DFT results

## two-atom system of uncharged Se and I in free space, most stable electronic state found
scalar-relativistic r²SCAN results
splitting between the two lowest-energy electron configurations found (R = 0.3 Å): 0.14 eV
splitting between the two lowest-energy electron configurations found (R = 0.35 Å): 0.27 eV
splitting between the two lowest-energy electron configurations found (R = 0.4 Å): 0.82 eV
splitting between the two lowest-energy electron configurations found (R = 0.6 Å): 0.41 eV
splitting between the two lowest-energy electron configurations found (R = 0.7 Å): 0.29 eV
splitting between the two lowest-energy electron configurations found (R = 0.8 Å): 0.76 eV

## two-atom system of uncharged As and Lu in free space, most stable electronic state found
scalar-relativistic r²SCAN results
splitting between the two lowest-energy electron configurations found (R = 0.35 Å): 0.61 eV
splitting between the two lowest-energy electron configurations found (R = 0.6 Å): 0.10 eV
splitting between the two lowest-energy electron configurations found (R = 0.7 Å): 0.84 eV
splitting between the two lowest-energy electron configurations found (R = 0.8 Å): 0.73 eV
splitting between the two lowest-energy electron configurations found (R = 0.9 Å): 0.54 eV
splitting between the two lowest-energy electron configurations found (R = 1 Å): 0.40 eV

## two-atom system of uncharged Au and Hg in free space, most stable electronic state found
scalar-relativistic r²SCAN results
splitting between the two lowest-energy electron configurations found (R = 0.45 Å): 0.80 eV
splitting between the two lowest-energy electron configurations found (R = 0.5 Å): 0.81 eV
splitting between the two lowest-energy electron configurations found (R = 0.6 Å): 0.85 eV
splitting between the two lowest-energy electron configurations found (R = 1.1 Å): 0.84 eV
splitting between the two lowest-energy electron configurations found (R = 1.2 Å): 0.21 eV
splitting between the two lowest-energy electron configurations found (R = 1.4 Å): 0.64 eV

## an isolated pair of neutral S and Bi atoms, lowest electronic state found
scalar-relativistic r²SCAN results
splitting between the two lowest-energy electron configurations found (R = 0.3 Å): 0.41 eV
splitting between the two lowest-energy electron configurations found (R = 0.35 Å): 0.94 eV
splitting between the two lowest-energy electron configurations found (R = 0.4 Å): 0.64 eV
splitting between the two lowest-energy electron configurations found (R = 0.45 Å): 0.33 eV
splitting between the two lowest-energy electron configurations found (R = 0.5 Å): 0.82 eV
splitting between the two lowest-energy electron configurations found (R = 0.6 Å): 0.11 eV

## isolated system of two neutral hafnium atoms, most stable electronic state found
scalar-relativistic r²SCAN results
splitting between the two lowest-energy electron configurations found (R = 0.4 Å): 0.79 eV
splitting between the two lowest-energy electron configurations found (R = 0.45 Å): 0.06 eV
splitting between the two lowest-energy electron configurations found (R = 0.8 Å): 0.49 eV
splitting between the two lowest-energy electron configurations found (R = 0.9 Å): 0.90 eV
splitting between the two lowest-energy electron configurations found (R = 1 Å): 0.90 eV
splitting between the two lowest-energy electron configurations found (R = 1.1 Å): 0.93 eV

## two-atom system of uncharged V and Pt in free space, most stable electronic state found
scalar-relativistic r²SCAN results
splitting between the two lowest-energy electron configurations found (R = 1.1 Å): 0.31 eV
splitting between the two lowest-energy electron configurations found (R = 1.2 Å): 0.09 eV
splitting between the two lowest-energy electron configurations found (R = 1.3 Å): 0.33 eV
splitting between the two lowest-energy electron configurations found (R = 1.4 Å): 0.68 eV
splitting between the two lowest-energy electron configurations found (R = 1.6 Å): 0.98 eV
splitting between the two lowest-energy electron configurations found (R = 1.8 Å): 0.52 eV

## two-atom system of uncharged Cl and Fe in free space, most stable electronic state found
scalar-relativistic r²SCAN results
splitting between the two lowest-energy electron configurations found (R = 0.7 Å): 0.87 eV
splitting between the two lowest-energy electron configurations found (R = 0.9 Å): 0.82 eV
splitting between the two lowest-energy electron configurations found (R = 1 Å): 0.86 eV
splitting between the two lowest-energy electron configurations found (R = 1.1 Å): 0.26 eV
splitting between the two lowest-energy electron configurations found (R = 1.4 Å): 1 eV
splitting between the two lowest-energy electron configurations found (R = 1.5 Å): 0.80 eV

## two-atom system of uncharged Zn and Os in free space, most stable electronic state found
scalar-relativistic r²SCAN results
splitting between the two lowest-energy electron configurations found (R = 1.5 Å): 0.91 eV
splitting between the two lowest-energy electron configurations found (R = 1.6 Å): 0.47 eV
splitting between the two lowest-energy electron configurations found (R = 1.8 Å): 0.25 eV
splitting between the two lowest-energy electron configurations found (R = 2 Å): 0.37 eV
splitting between the two lowest-energy electron configurations found (R = 2.2 Å): 0.25 eV
splitting between the two lowest-energy electron configurations found (R = 2.4 Å): 0.13 eV

## an isolated pair of neutral Ti and Mn atoms, lowest electronic state found
scalar-relativistic r²SCAN results
splitting between the two lowest-energy electron configurations found (R = 0.2 Å): 0.40 eV
splitting between the two lowest-energy electron configurations found (R = 0.25 Å): 0.18 eV
splitting between the two lowest-energy electron configurations found (R = 0.3 Å): 0.81 eV
splitting between the two lowest-energy electron configurations found (R = 0.35 Å): 0.08 eV
splitting between the two lowest-energy electron configurations found (R = 0.4 Å): 0.61 eV
splitting between the two lowest-energy electron configurations found (R = 0.5 Å): 0.60 eV

## an isolated pair of neutral Cr and La atoms, lowest electronic state found
scalar-relativistic r²SCAN results
splitting between the two lowest-energy electron configurations found (R = 2 Å): 0.91 eV
splitting between the two lowest-energy electron configurations found (R = 2.2 Å): 0.61 eV

## two-atom system of uncharged Be and Na in free space, most stable electronic state found
scalar-relativistic r²SCAN results
splitting between the two lowest-energy electron configurations found (R = 0.6 Å): 0.19 eV
splitting between the two lowest-energy electron configurations found (R = 0.7 Å): 0.15 eV
splitting between the two lowest-energy electron configurations found (R = 0.8 Å): 0.49 eV
splitting between the two lowest-energy electron configurations found (R = 0.9 Å): 0.77 eV
splitting between the two lowest-energy electron configurations found (R = 1 Å): 0.92 eV
splitting between the two lowest-energy electron configurations found (R = 1.1 Å): 0.75 eV

## two-atom system of uncharged Ti and Sr in free space, most stable electronic state found
scalar-relativistic r²SCAN results
splitting between the two lowest-energy electron configurations found (R = 0.25 Å): 0.15 eV
splitting between the two lowest-energy electron configurations found (R = 0.3 Å): 0.43 eV
splitting between the two lowest-energy electron configurations found (R = 0.35 Å): 0.06 eV
splitting between the two lowest-energy electron configurations found (R = 0.4 Å): 0.14 eV
splitting between the two lowest-energy electron configurations found (R = 0.45 Å): 0.34 eV
splitting between the two lowest-energy electron configurations found (R = 0.5 Å): 0.74 eV